compound  space group  case  functional  electron work function [eV]
CuPSiZr  P4/nmm  (100) surface, thickness t = 5.3 Å  PBEsol  4.7